DFT results

At the HSE06 hybrid DFT level, Er on Ga's site in α-Ga2O3 (R-3c) (with the pure elements as reservoirs) (remark: the guest's 4f shell is frozen; not checked against measurements) shows a defect formation enthalpy with the Fermi energy at midgap of -3.02 eV, a ground-state defect charge for E_F − E_V = E_g/2 of 0.00 e and a ΔE_f(q = 0) with the Fermi energy at the VBM of -3.02 eV.
At the HSE06 hybrid DFT level, a Sn substitutional on Se (SnSe) in Zn₄SeS₃ (P4̄3m, cubic) (chemically ordered alloy, elemental reservoirs (Δμ_i = 0 for all species)) (remark: not checked against measurements) shows a defect formation enthalpy with the Fermi energy at midgap of 4.81 eV, a ground-state defect charge for E_F − E_V = E_g/2 of 0.00 e, a ΔE_f(q = +4) with the Fermi energy at the VBM of 0.99 eV, a ΔE_f(q = +1) with the Fermi energy at the VBM of 3.33 eV, a ΔE_f(q = 0) with the Fermi energy at the VBM of 4.81 eV and a ΔE_f(q = -1) with the Fermi energy at the VBM of 6.90 eV.
At the rev-vdW-DF2 with HSE06 band edges level, an I substitutional on Te (ITe) in rhombohedral bismuth(III) telluride (at the 3a Wyckoff position, CN = 6 (Bi), d_avg = 3.27 Å, Δμ_i = 0 for all exchanged species, referenced to the pure elements) (remark: not checked against measurements) shows a defect formation enthalpy with the Fermi energy at midgap of -0.18 eV and a ground-state defect charge for E_F − E_V = E_g/2 of 1 e.
According to r²SCAN+rVV10 with HSE06 band edges, Cd on Ge's site in Ge4SeS3 (P-1) (an ordered alloy, on the 2i site with 3 S neighbours at a mean 2.44 Å, with the pure elements as reservoirs) (remark: not checked against measurements) has a defect formation enthalpy with the Fermi energy at midgap of -0.45 eV and a ground-state defect charge for E_F − E_V = E_g/2 of 0.00 e.